Calculated properties

compound & space group & case & measured & method & remark & result \\
\hline
titanium nickel silicide (TiNi$_{2}$Si$_{3}$) & I4/mmm & - & - & r2SCAN+rVV10 & - & density of states within about 0.4 eV of the Fermi level 0.432 states/eV per atom \\
intermetallic MgPdGa & P$\bar{6}$2m & - & - & GGA-PBEsol & - & lowest optical phonon at the zone centre (negative if imaginary) 88.53 cm⁻¹ \\
intermetallic YbCd$_{2}$ & P6$_{3}$/mmc & (10$\bar{1}$0) face, 15.4 Å film & - & HSE & - & density of states within about 0.2 eV of the Fermi level 0.465 states/eV per atom \\
MnAu6Ag2 & C2/m & (001) surface, 16.4 Å film & - & r²SCAN & - & mean distance to the nearest neighbour 2.847 Å; distance between the film's outermost nuclei 15.42 Å; shortest distance between two atoms 2.816 Å \\
hafnium titanium molybdenum nitride (Hf$_{2}$TiMoN$_{2}$) & Amm2 & (010) face, 11.2 Å film & - & r2SCAN+D3(BJ)-ATM+SOC & - & density of states within about 0.2 eV of the Fermi level 0.581 states/eV per atom \\
titanium tin platinum selenide (TiSnPt$_{2}$Se$_{8}$) & P$\bar{1}$ & Sb$_{\mathrm{Se}}$ defect (site 4 of 4), 1 in 16 & - & optB88-vdW & - & substitution energy 1.2 eV \\
ordered Ba$_{0.5}$Sr$_{0.5}$LaCuS$_{3}$ & Amm2 & - & - & PET-OMat-S+D3(BJ) (machine-learned potential) & - & shear modulus (Hill average) 20.77 GPa; Young's modulus (Hill average) 55.03 GPa; highest zone-centre vibration of the computed cell 309.0 cm⁻¹; Poisson's ratio (Hill average) 0.324; longitudinal speed of sound in a polycrystal 4.064 km/s; transverse speed of sound in a polycrystal 2.072 km/s \\
magnesium germanide (Mg$_{2}$Ge) & P$\bar{6}$2m & - & Mg2Ge (cubic, Fm-3m): density 3.09 g/cm³ & r²SCAN & - & lattice constant a 7.076 Å; lattice constant c 4.125 Å; density 3.377 g/cm³; mean distance to the nearest neighbour 2.749 Å; shortest distance between two atoms 2.673 Å \\
Hf2ZrScAl6 & C2 & - & - & vdW-DF2 & doubtful: it includes the strain energy of another functional's geometry & formation energy -0.4 eV per atom \\
MgCu$_{2}$SiSe$_{4}$ & I$\bar{4}$2m & (100) face, 8.5 Å film & - & r²SCAN & doubtful: the cells may differ in a second way, such as a distortion that only some of them made, so their differences needn't come from the stated change & theoretical smallest direct gap 1.335 eV \\
molybdenum nitride trichloride (MoNCl$_{3}$) & P$\bar{1}$ & two-dimensional structure, 2 layers & - & vdW-DF2 & - & theoretical smallest direct gap 1.603 eV \\
Ag$_{2}$CuSbTe$_{4}$ & I$\bar{4}$2m & - & - & HSE & - & theoretical band gap 0.0 eV \\
TaNbSn & I4mm & (100) surface, 12.3 Å film & - & r²SCAN & - & density of states within about 0.2 eV of the Fermi level 0.581 states/eV per atom \\
RbKPb2I6 & R3 & - & - & r²SCAN & - & lattice constant a 8.691 Å; lattice constant c 21.95 Å \\
PtSiS$_{3}$ & C2/m & - & - & r2SCAN+rVV10 & - & density 5.087 g/cm³; mean distance to the nearest neighbour 2.182 Å; lattice constant a 14.08 Å; lattice constant b 3.434 Å; lattice constant c 9.147 Å; β of the conventional cell 109.5 ° \\
intermetallic Sr$_{4}$In$_{2}$Ga & R$\bar{3}$m & - & - & BEEF-vdW & - & density of states within about 0.2 eV of the Fermi level 0.943 states/eV per atom \\
intermetallic AgIn$_{5}$ & P4/mmm & (110) face, 9.2 Å film & - & r2SCAN+rVV10 & - & work function 4.1 eV \\
6R-TaS2 & R3m & Au substituting for Ta (site 1 of 2), 1 in 8 & - & r2SCAN+rVV10 & - & lattice constant a 3.377 Å; lattice constant c 35.91 Å; mean distance from the doped site to its 6 nearest neighbours 2.548 Å; change in volume per atom 2.205 % \\
YRh7 & Fm-3m & Pd substituting for Rh (next to 12 Rh), 1 in 28 & - & DFT-LDA & doubtful: it includes the strain energy of another functional's geometry & substitution energy 0.3 eV \\
rutile-type silica & - & Be$_{\mathrm{Si}}$ defect, 1 in 16 & - & r2SCAN+D3(BJ) & - & substitution energy 5.8 eV \\
intermetallic Ti$_{2}$Ni & - & slab cut parallel to the (101) plane, about 14 Å thick ({310} on the underlying cubic axes) & - & DFT-LDA & - & density of states within about 0.2 eV of the Fermi level 0.973 states/eV per atom \\
Ca2MgPd4Sb3 & P-4m2 & Cd substituting for Ca, 1 in 8 & - & HSE & doubtful: it includes the strain energy of another functional's geometry & substitution energy 2.7 eV \\
InAl2P2Sb & I-4m2 & (100) surface, 8.2 Å film & - & mBEEF & - & surface energy 0.7 J/m² \\
Cu4SiGeTe6 & Cm & - & - & HSE & - & formation energy -0.2 eV per atom \\
Ag2Al & Cm & (010) surface, 8.7 Å film & - & DFT-LDA & doubtful: it includes the strain energy of another functional's geometry & surface energy 1.4 J/m² \\
cesium silver bromide (Cs$_{4}$AgBr$_{3}$) & Cmmm & - & - & vdW-DF2 & - & theoretical band gap 2.1 eV \\
intermetallic La$_{2}$Au$_{4}$ZnGa$_{3}$ & P$\bar{4}$m2 & Li$_{\mathrm{Ga}}$ defect (5-fold site), 1 in 12 & - & r²SCAN & - & density of states within about 0.4 eV of the Fermi level 0.542 states/eV per atom \\
intermetallic La$_{3}$Al$_{2}$Sn$_{2}$ & Immm & (100) face, 8.8 Å film & - & HSE & - & density of states within about 0.2 eV of the Fermi level 0.712 states/eV per atom \\
intermetallic YbPb$_{3}$ & Pm$\bar{3}$m & (111) face, 11.1 Å film & - & r2SCAN+SOC & doubtful & density of states within about 0.2 eV of the Fermi level 2.381 states/eV per atom \\
cotunnite HfO2 & Pnma & - & - & r2SCANh & - & median energy of the optical transitions 10.39 eV \\
ordered In$_{0.25}$Al$_{0.75}$As$_{0.75}$Sb$_{0.25}$ & Pm & Sb$_{\mathrm{As}}$[0] defect (next to 3 Al and 1 In), 32-atom cell & - & HSE & - & theoretical widest gap near the Fermi level 1.367 eV; theoretical gap between filled and empty levels 1.367 eV \\
Ge$_{4}$SiC & I$\bar{4}$m2 & Si$_{\mathrm{Ge}}$[0] defect (next to 2 Ge and 2 Si), 30-atom cell & - & r²SCAN & - & mean outward shift of the defect site's first shell of neighbours -0.031 Å; largest shift of a host atom 0.035 Å \\